{"compound": "bare Cu(111) surface", "system": "reaction RuCpEt(CO)2 → Ru(C5H5)Et(CO)* + CO* (RuCpEt(CO)2 = dicarbonyl(cyclopentadienyl)(ethyl)ruthenium), slab cell with a surface area of 0.88 nm²", "method": "RPBE//r2SCAN+rVV10", "remark": "not checked against measurements", "ΔE_rxn (separated reactants → adsorbed products) [eV]": 1.58}